Simulation summary

According to rVV10, a 2D sheet of Ga$_2$Mg$_2$S$_5$ (bilayer, 0° twist, S over deeper-lying S) has a valence band maximum below the vacuum level of 5.69 eV.